Calculated properties

In substituting for one Rh atom 0.7 Å beneath the stepped Rh(211) surface by rev-vdW-DF2 (remark: this method missed its lab check on pure metals) => E_subst for In replacing Rh, with μ(In) = E(InH3, gas) − (3/2)E(H2, gas) and μ(Rh) = E(solid Rh) per atom -3.78 eV, segregation energy E_seg with respect to the same type of site at a depth of 4.5 Å (negative if this site is favoured) -1.64 eV
δ-Ni2Si(100) slab in which one Ni atom 4.4 Å below the Ni-terminated surface is replaced by In, lattice parameters b < a < c by rev-vdW-DF2 (remark: this method missed its lab check on pure metals; the clean slab may be magnetic) => energy to replace one nickel atom with indium, referred to gaseous InH3 less 3/2 H2 and to ferromagnetic solid nickel 0.47 eV
Al-terminated RuAl(100) slab with one Pt atom substituted for Al in its uppermost atomic plane by BEEF-vdW on rescaled rev-vdW-DF2 geometries (remark: the same calculation in rev-vdW-DF2 missed its lab check on pure metals) => substitution energy E_sub (Pt on the Al site, elemental solid reference states) 1.04 eV, segregation energy E_seg with respect to the same type of site at a depth of 5.8 Å (negative if this site is favoured) -0.89 eV
B substituting for one Si atom at a depth of 1.4 Å in Si-terminated RhSi(011) (MnP structure), lattice parameters b < a < c by r²SCAN+rVV10 on rescaled rev-vdW-DF2 geometries (remark: the same calculation in rev-vdW-DF2 missed its lab check on pure metals) => E_subst for B replacing Si, with μ(B) = E(BH3, gas) − (3/2)E(H2, gas) and μ(Si) = E(solid Si) per atom 0.80 eV, segregation energy E_seg with respect to the same type of site at a depth of 4.2 Å (negative if this site is favoured) -0.14 eV
Mg in place of one W atom in the top plane of the W(100) surface by RPBE on rescaled rev-vdW-DF2 geometries (remark: the same calculation in rev-vdW-DF2 missed its lab check on pure metals) => substitution energy E_sub (Mg on the W site, elemental solid reference states) -1.37 eV, segregation energy E_seg with respect to the same type of site at a depth of 4.6 Å (negative if this site is favoured) -3.03 eV
chlorine replacing one aluminum atom in the outermost layer of the (110) surface of IrAl terminated by aluminum and iridium, off-site relaxation of Cl by BEEF-vdW on rescaled rev-vdW-DF2 geometries (remark: the same calculation in rev-vdW-DF2 missed its lab check on pure metals) => E_f(Cl_Al) vs. HCl(g) − 0.5 H2(g) and solid Al 1.93 eV, segregation energy E_seg with respect to the same type of site at a depth of 4.4 Å (negative if this site is favoured) -5.34 eV
Si-terminated NiSi2(111) slab with one As atom substituted for Si in its uppermost atomic plane by RPBE on rescaled rev-vdW-DF2 geometries (remark: the same calculation in rev-vdW-DF2 missed its lab check on pure metals) => E_subst for As replacing Si, with μ(As) = E(AsH3, gas) − (3/2)E(H2, gas) and μ(Si) = E(solid Si) per atom -0.63 eV, segregation energy E_seg with respect to the same type of site at a depth of 4.6 Å (negative if this site is favoured) -1.09 eV
one H-for-Si substitution 0.5 Å deep in tetragonal WSi2(112) with Si termination, H sits at the side of the vacancy, whose formation is included by r²SCAN+rVV10 on rescaled rev-vdW-DF2 geometries (remark: the same calculation in rev-vdW-DF2 missed its lab check on pure metals; a whole plane shifted sideways, so it may depend on the slab's size) => substitution energy (H taken from gaseous ½ H2, Si returned to solid Si) 0.63 eV, segregation energy E_seg with respect to the same type of site at a depth of 4.4 Å (negative if this site is favoured) -1.61 eV